Simulation summary

We ran harmonic transition-state theory on optB88-vdW//rev-vdW-DF2 on the reaction between adsorbed RhCl₂ and one hydrogen adatom giving surface-bound RhCl and HCl on the Si-terminated (011) face of MnP-structured RhSi (axes chosen so that b < a < c) (remark: the same calculation in rev-vdW-DF2 missed its lab check on barriers; no saddle was found on the path) and found that its log10(k_f/s⁻¹) at 200 °C, per site at unit coverages is 4.9, its log10(k_f/s⁻¹) at 300 °C, per site at unit coverages is 6.7, its log10(k_f/s⁻¹) at 400 °C, per site at unit coverages is 7.9 and its log10 k_b (s⁻¹ per site, unit coverages) at 300 °C is 13.0. We ran harmonic transition-state theory on r2SCAN+rVV10//rev-vdW-DF2 on the reaction Al(acac)Cl2* → Al(acac)Cl* + Cl* on Al/Ir-terminated IrAl(110) (acac: acetylacetonate) (remark: the same calculation in rev-vdW-DF2 missed its lab check on barriers) and found that its log10(k_f/s⁻¹) at 200 °C is 8.9, its log10(k_f/s⁻¹) at 300 °C is 9.6, its log10(k_f/s⁻¹) at 400 °C is 10.0, its log10 k_b (s⁻¹ per site, unit coverages) at 300 °C is 6.6 and its log₁₀ of the surface reaction probability per collision from the gas phase at 300 °C is 0.0. We ran harmonic transition-state theory on RPBE//rev-vdW-DF2 on the CH₃C(C)C(CH₂)CH₃* + O* → CH₃C(C)C(CH)CH₃* + OH* step on the (0001) surface of Ru and found that its log10(k_f/s⁻¹) at 200 °C, per site at unit coverages is -0.8, its log10(k_f/s⁻¹) at 300 °C, per site at unit coverages is 1.8, its log10(k_f/s⁻¹) at 400 °C, per site at unit coverages is 3.5 and its log10 k_b (s⁻¹ per site, unit coverages) at 300 °C is 2.1. When *Mo(C₆H₆)(NH₃) → *Mo(NH₃) + *C₆H₆ on β-Mo₂N(001) (Mo/N-terminated) is calculated with harmonic transition-state theory on RPBE//rev-vdW-DF2 (remark: close to its periodic image, so may depend on the cell's size), the log10(k_f/s⁻¹) at 200 °C is 7.0, the log10(k_f/s⁻¹) at 300 °C is 8.2 and the log10(k_f/s⁻¹) at 400 °C is 9.0. When the reaction Co(acac)* → Co(CH3C(O)CHC(CH2)O)* + H* on Co(0001) (acac: acetylacetonate) is calculated with harmonic transition-state theory on rev-vdW-DF2 (remark: this method missed its lab check on barriers), the log10(k_f/s⁻¹) at 200 °C is 9.1, the log10(k_f/s⁻¹) at 300 °C is 9.8, the log10(k_f/s⁻¹) at 400 °C is 10.3 and the log10 k_b (s⁻¹ per site, unit coverages) at 300 °C is 5.8. When the surface reaction MoOI₂(a) → MoI₂(a) + O(a) on the Si termination of hexagonal MoSi₂(101̄1) is calculated with harmonic transition-state theory on r2SCAN+rVV10//rev-vdW-DF2 (remark: the same calculation in rev-vdW-DF2 missed its lab check on barriers), the log10(k_f/s⁻¹) at 200 °C is 4.1, the log10(k_f/s⁻¹) at 300 °C is 5.6, the log10(k_f/s⁻¹) at 400 °C is 6.7 and the log10 k_b (s⁻¹ per site, unit coverages) at 300 °C is 6.3. When Al(CH₃CH(CH₂)CH₃)Br* → Al(CH₃CH(CH₂)CH₃)* + Br* on Al-terminated Al₃Ta(110) is calculated with harmonic transition-state theory on RPBE//rev-vdW-DF2, the log10(k_f/s⁻¹) at 200 °C is 9.0, the log10(k_f/s⁻¹) at 300 °C is 9.7, the log10(k_f/s⁻¹) at 400 °C is 10.1 and the log10 k_b (s⁻¹ per site, unit coverages) at 300 °C is 12.1. When Al(N(CH₃)₂)2* + CoCl₂* → Al(N(CH₃)₂)2Cl* + CoCl* on the Al/Co-terminated CoAl(110) surface is calculated with harmonic transition-state theory on optB88-vdW//rev-vdW-DF2 (remark: the same calculation in rev-vdW-DF2 missed its lab check on barriers; a lower minimum lies just before the saddle), the log10(k_f/s⁻¹) at 200 °C, per site at unit coverages is 8.5, the log10(k_f/s⁻¹) at 300 °C, per site at unit coverages is 9.2 and the log10(k_f/s⁻¹) at 400 °C, per site at unit coverages is 9.8.